Simulation summary

SevenNet-l3i5 (machine-learned potential) gives a neutral Ta vacancy in hexagonal TaRuGe (space group P6̄m2, no. 187) (36-atom supercell, referenced to the pure elements) a defect formation enthalpy ΔH_f of 1.24 eV. MACE-MPA-0+D3(BJ) (machine-learned potential) gives a neutral Se vacancy in Ag3VSe4 (space group P-43m) (32-atom cell, from the pure elements) a defect formation enthalpy ΔH_f of 1.25 eV. PET-MAD-S 1.6 (machine-learned potential) gives a neutral Mg vacancy in tetragonal MgTiZn₆ (space group P4/mmm, no. 123) (32-atom supercell, referenced to the pure elements) a defect formation enthalpy ΔH_f of 0.95 eV. DFT (PBEsol) gives neutral antisite Zn on the La sublattice (17-fold site) in triclinic La₃Au₃Zn₈ (space group P1̄, no. 2) (28-atom supercell, referenced to the pure elements) a defect formation enthalpy ΔH_f of 2.54 eV. r²SCAN+rVV10 gives neutral Li at an interstitial site in trigonal hexacyanocobaltic acid (space group P3̄1m, no. 162) (32-atom supercell, referenced to the pure elements) a defect formation enthalpy ΔH_f of -0.85 eV. DFT (PBEsol) gives a neutral Ti interstitial in trigonal TiNbAlC (space group P3̄m1, no. 164) (32-atom supercell, referenced to the pure elements) a defect formation enthalpy ΔH_f of 3.10 eV. r²SCAN+rVV10 predicts that neutral antisite Al on the Co sublattice in tetragonal Rh₂CoAl₄ (space group P4/mmm, no. 123) (28-atom supercell, referenced to the pure elements) (remark: doubtful: it includes the strain energy of another functional's geometry) has a defect formation enthalpy ΔH_f of 0.86 eV. DFT (PBEsol) predicts that a neutral In vacancy in rhombohedral Pd₃Au₂In₂ (space group R3̄m, no. 166) (28-atom supercell, referenced to the pure elements) has a defect formation enthalpy ΔH_f of 2.02 eV. r²SCAN+SOC predicts that neutral Ag at an interstitial site in orthorhombic ZrPdSi (space group Pnma, no. 62) (24-atom supercell, referenced to the pure elements) (remark: doubtful: it includes the strain energy of another functional's geometry) has a defect formation enthalpy ΔH_f of 6.15 eV. HSE06+D3(BJ) gives a neutral Te-on-Zr antisite in HfZr2NbTe8 (space group P-1) (24-atom cell, from the pure elements) (remark: doubtful: it includes the strain energy of another functional's geometry) a defect formation enthalpy ΔH_f of 3.96 eV. MS-PBEl gives neutral antisite Al on the Au sublattice in tetragonal Zr₃Au₂Al (space group I4₁/amd, no. 141) (48-atom supercell, referenced to the pure elements) (remark: doubtful: it includes the strain energy of another functional's geometry) a defect formation enthalpy ΔH_f of 0.20 eV. vdW-DF-cx predicts that a neutral Ta-on-Hf antisite (next to 4 C and 2 N) in Hf2Ta2C3N (space group Pmmm) (32-atom cell, from the pure elements) (remark: doubtful: it includes the strain energy of another functional's geometry) has a defect formation enthalpy ΔH_f of 1.24 eV.